Computed values

r2SCAN gives N$_\text{O}$ (6-fold site) in 12R-Mn$_{3}$CeBa$_{4}$O$_{12}$ (1 of 36 replaced) (remark: not the ground state) a total magnetic moment per cell of 28 μB and a maximum atom-resolved spin moment of 2.478 μB. r²SCAN+rVV10 gives Mo substituting for Ir in Ca4IrO6 (R-3c) (1 in 4) a total magnetic moment per cell of 1 μB and a maximum atom-resolved spin moment of 0.313 μB. mTASK predicts that P$_\text{S}$ (1-fold site) in BiSbOS$_{2}$ (#129) (12.5% P substitution) (remark: doubtful) has a total magnetic moment per cell of 0.259 μB and a maximum atom-resolved spin moment of 0.076 μB. PBEsol predicts that neutral V$_\text{Sc}$ (site 2 of 2) in GaSc$_{2}$Y$_{2}$N$_{5}$ (#160) (30 atoms per supercell) (remark: doubtful: the moment doesn't fit the electron count, so bands are partly filled on this k-mesh) has a total magnetic moment per cell of 1.883 μB and a maximum atom-resolved spin moment of 0.236 μB. LDA predicts that As$_\text{O}$ (4-fold site) in lakargiite (ZrCaO$_{3}$) (1 of 24 replaced) has a total magnetic moment per cell of 1 μB and a maximum atom-resolved spin moment of 0.332 μB. LAK gives neutral V$_\text{Pt}$ in PtSrO$_{3}$ (#63) (30 atoms per supercell) (remark: doubtful: the moment doesn't fit the electron count, so bands are partly filled on this k-mesh) a total magnetic moment per cell of 2.885 μB and a maximum atom-resolved spin moment of 0.330 μB. r2SCAN gives Pb$_\text{Bi}$ (site 3 of 3) in BiTeO$_{4}$ (#1) (1 of 8 replaced) (remark: doubtful) a total magnetic moment per cell of 1 μB. PBEsol+SOC predicts that Nb substituting for Si in CuSiO3 (Pmma) (25% Nb) (remark: not the ground state) has a total magnetic moment per cell of 2.993 μB, a maximum atom-resolved spin moment of 0.495 μB and a largest orbital moment magnitude on any atom of 0.046 μB. B1WC predicts that Mn$_\text{Cu}$ in stannite-type SnCdCu$_{2}$Te$_{4}$ (6.25% Mn substitution) has a total magnetic moment per cell of 5.992 μB and a maximum atom-resolved spin moment of 4.360 μB. r²SCAN+D3(BJ)-ATM predicts that neutral Zn$_\text{V}$ in Zn$_{7}$V (#225) (32 atoms per supercell) (remark: doubtful) has a total magnetic moment per cell of 4.975 μB. HSE03 gives neutral V$_\text{Ni}$ (next to 1 Ca and 11 Ni) in Ni$_{8}$Ca (#139) (27 atoms per supercell) a total magnetic moment per cell of 17.24 μB and a maximum atom-resolved spin moment of 0.966 μB. vdW-DF-cx+U gives Cr substituting for Ni (site 2 of 2) in alpha-NiMoO4 (C2/m) (1 in 4) a total magnetic moment per cell of 8 μB and a maximum atom-resolved spin moment of 2.837 μB.